Simulation summary

Compound  Case  Theory  Remark  Result
amorphous Si3N4 with 4.3 NH2 and 4.3 NH per 100 Å² of surface  reaction [C2H3O2]* + Hf(MeCp)2Me2 → Me* + [C2H3O2]Hf(MeCp)2Me (Hf(MeCp)2Me2 = dimethylbis(methylcyclopentadienyl)hafnium) at a full inhibitor layer of acetic acid (bound by AcOH + NH2* → C2H3O2* + NH3; 4.3 per nm²), less one molecule per cell,, surface cell area 1.16 nm², p = 10 Pa  transition-state theory on ωB97M-V//r2SCAN+rVV10  not checked against measurements; crowded by its periodic images; from a constrained structure, not a true saddle; its edge-sharing tetrahedra may be unusually reactive; one patch of a glass that a learned potential made; the slab has a lower form; with estimated vibrations  Arrhenius activation energy of the reaction from the adsorbed state (250 °C) 1.74 eV; log10 of the rate constant of the reaction from the adsorbed state in s⁻¹ (250 °C) -4.8
bare Cu(111) surface  reaction pyridine → C5H4N* + H* (by C-H scission), surface cell area 0.88 nm², p = 10 Pa  transition-state theory on rev-vdW-DF2//r2SCAN+rVV10  this method missed its lab check on sticking probabilities  Arrhenius activation energy of the reaction from the adsorbed state (250 °C) 1.00 eV; log10 of the rate constant of the reaction from the adsorbed state in s⁻¹ (250 °C) 3.0; log10 of the reverse rate constant in s⁻¹ (250 °C) 6.3; log10 of the reaction probability per collision (250 °C) -7.0
bare W(110) surface  reaction Si2Cl6 → Si(SiCl3)Cl2* + Cl* at a full inhibitor layer of aniline (bound by aniline → C6H6N* + ½ H2; 2.0 per nm²), surface cell area 1.48 nm², p = 10 Pa  transition-state theory on rev-vdW-DF2//r2SCAN+rVV10  not checked against measurements; from a constrained structure, not a true saddle; other bonds change too; with estimated vibrations  Arrhenius activation energy of the reaction from the adsorbed state (400 °C) 0.13 eV; log10 of the rate constant of the reaction from the adsorbed state in s⁻¹ (400 °C) 12.2; log10 of the reverse rate constant in s⁻¹ (400 °C) 12.7; log10 of the forward rate per site in s⁻¹, ignoring the reverse reaction (400 °C) 4.1
amorphous Al2O3 with 7.2 OH per nm²  reaction O-H* + MoCp2H2 → O-MoH2(C5H5)* + CpH (MoCp2H2 = bis(cyclopentadienyl)dihydridomolybdenum) at a full inhibitor layer of acetylacetone (enol) (bound by Hacac + OH* → C5H7O2* + H2O; 3.6 per nm²), less one molecule per cell,, 1.11 nm² cell, gas at 10 Pa  transition-state theory on HSE06-D3(BJ)//r2SCAN+rVV10  not checked against measurements; an unconfirmed saddle; one patch of a glass that a learned potential made; the slab has a lower form; with estimated vibrations  Arrhenius activation energy of the reaction from the adsorbed state (250 °C) 2.69 eV; log10 of the rate constant of the reaction from the adsorbed state in s⁻¹ (250 °C) -13.7; log10 of the reaction probability per collision (250 °C) -26.5
SiOCH model surface of methylated a-SiO2 (2.8 Si-CH3/nm², 1.4 OH/nm²)  reaction OH* + OctSH → C8H17S* + H2O (OctSH = 1-octanethiol), surface cell area 2.90 nm², p = 10 Pa  transition-state theory on optB88-vdW//r2SCAN+rVV10  r2SCAN+rVV10 missed its lab check on sticking probabilities; one patch of a glass that a learned potential made; the slab may have a lower form  Arrhenius activation energy of the reaction from the adsorbed state (250 °C) 1.48 eV; log10 of the rate constant of the reaction from the adsorbed state in s⁻¹ (250 °C) -3.1; log10 of the reverse rate constant in s⁻¹ (250 °C) 5.7; log10 of the reaction probability per collision (250 °C) -12.0
bare Ru(0001) surface  reaction Si(nPr)(OMe)3 → C6H15O3Si* + H* (by C-H scission; Si(nPr)(OMe)3 = trimethoxy(propyl)silane), surface cell area 1.01 nm², p = 10 Pa  transition-state theory on optB88-vdW//r2SCAN+rVV10  r2SCAN+rVV10 missed its lab check on sticking probabilities; with estimated vibrations  Arrhenius activation energy of the reaction from the adsorbed state (250 °C) 0.53 eV; log10 of the rate constant of the reaction from the adsorbed state in s⁻¹ (250 °C) 5.9; log10 of the reverse rate constant in s⁻¹ (250 °C) 3.8; log10 of the reaction probability per collision (250 °C) -0.2
bare TiN(100) slab  reaction [C2H5O]* + HfCl4 → Cl* + [C2H5O]HfCl3 at a full inhibitor layer of ethanol (bound by EtOH → C2H5O* + ½ H2; 6.7 per nm²), less one molecule per cell,, surface cell area 1.78 nm², p = 10 Pa  transition-state theory on rev-vdW-DF2//r2SCAN+rVV10  not checked against measurements; from a constrained structure, not a true saddle; the constraint may raise the top; the products lie above the transition state; with estimated vibrations  Arrhenius activation energy of the reaction from the adsorbed state (250 °C) 0.53 eV; log10 of the rate constant of the reaction from the adsorbed state in s⁻¹ (250 °C) 7.6; log10 of the reaction probability per collision (250 °C) -5.7
bare Mo(110) surface  reaction MoCp2H2 → C10H11Mo* + H* (by C-H scission; MoCp2H2 = bis(cyclopentadienyl)dihydridomolybdenum) at a full inhibitor layer of bis(dimethylamino)dimethylsilane (bound by SiMe2(NMe2)2 → SiC6H17N2* + ½ H2; 2.0 per nm²), surface cell area 1.54 nm², p = 10 Pa  transition-state theory on rev-vdW-DF2//r2SCAN+rVV10  not checked against measurements; from a constrained structure, not a true saddle; the inhibitors move aside, over an unknown barrier; the top may be a constrained point on the way into the layer; with estimated vibrations  Arrhenius activation energy of the reaction from the adsorbed state (250 °C) 1.47 eV; log10 of the rate constant of the reaction from the adsorbed state in s⁻¹ (250 °C) -1.9; log10 of the reverse rate constant in s⁻¹ (250 °C) -5.2; log10 of the reaction probability per collision (250 °C) -14.0